DFT results

At the r2SCAN level, tetragonal SrRhPtGe2 (I-4m2) shows a formation energy of -0.80 eV per atom. At the r2SCAN level, trigonal CsLaCu2P2 (P-3m1) shows a formation energy of -0.82 eV per atom. At the r2SCAN level, orthorhombic Ti5Rh6Ga (Immm) shows a formation energy of -0.84 eV per atom. At the r2SCAN level, orthorhombic Mn2Pt3Al (Cmmm) shows a formation energy of -0.87 eV per atom. According to r2SCAN, tetragonal Rh3Zn2In (P4/mmm) has a formation energy of -0.48 eV per atom. According to r2SCAN, YNp2O6 (P-3m1) has a formation energy of -3.63 eV per atom. According to r2SCAN, monoclinic Y2Fe2C3 (C2/m) has a formation energy of -0.23 eV per atom. According to r2SCAN, cubic BaPt3P3 (Pm-3n) has a formation energy of -0.86 eV per atom. According to r2SCAN, Ni2Sb3Te (Pm) has a formation energy of -0.20 eV per atom. At the r2SCAN level, hexagonal TbCo3B2 (P6/mmm) shows a formation energy of -0.42 eV per atom. According to r2SCAN, monoclinic Sc3NiPd (P2_1/m) has a formation energy of -0.55 eV per atom. According to r2SCAN, Mg3CuGe2 (Pnma) has a formation energy of -0.18 eV per atom. According to r2SCAN, tetragonal Ba2PtAu3Ge4 (P-4m2) has a formation energy of -0.57 eV per atom. At the r2SCAN+U+rVV10 level, monoclinic Ni5PdBr12 (C2/m) shows a formation energy of -0.61 eV per atom. According to r2SCAN, orthorhombic LaLuS3 (Cmcm) has a formation energy of -2.45 eV per atom. At the r2SCAN+rVV10 level, rhombohedral CsTl2BiI6 (R3) shows a formation energy of -0.81 eV per atom. At the r2SCAN+rVV10 level, orthorhombic ordered KI0.8Cl0.2 (Immm) shows a formation energy of -1.79 eV per atom. According to r2SCAN, Hf3RhPd2Ga3 (P-6) has a formation energy of -0.81 eV per atom. According to r2SCAN+U, triclinic TlFeSbF6 (P1) has a formation energy of -2.33 eV per atom. According to r2SCAN, triclinic BaWN3 (P1) has a formation energy of -0.79 eV per atom. At the r2SCAN level, rhombohedral MgGaGe (R-3m) shows a formation energy of -0.05 eV per atom. According to r2SCAN, monoclinic Nb2CuAs (P2_1/m) has a formation energy of -0.40 eV per atom. At the r2SCAN+U level, CoTaWO6 (P42nm) shows a formation energy of -2.38 eV per atom. According to r2SCAN, orthorhombic Ti3TaSn2 (Cmmm) has a formation energy of -0.31 eV per atom.